{"formula": "cubic titanium(IV) oxide", "sg": "Fm-3m", "case": "P = 7.5 GPa", "xc": "LDA", "calculated smallest direct gap [eV]": 1.887, "lab value": "TiO2 (anatase, I41/amd) at ambient pressure: smallest direct gap 3.5 eV"}